VNi3(100) surface (Pmmn, #59), d_slab = 6.1 Å
functional: HSE06
remark: doubtful: it includes the strain energy of another functional's geometry
surface energy: 2.31 J/m²

MgNbZn2(110) surface (P4/mmm, #123), d_slab = 6.2 Å
functional: mBEEF
remark: doubtful: it includes the strain energy of another functional's geometry
surface energy: 1.42 J/m²

Ag2GaAl6(100) surface (C2/m, #12), d_slab = 16.9 Å
functional: WC
remark: doubtful: it includes the strain energy of another functional's geometry
surface energy: 1.07 J/m²

Zr4CN3 (P-3m1), (11-20) surface, 8.0 Å film
functional: PBEsol
surface energy: 2.89 J/m²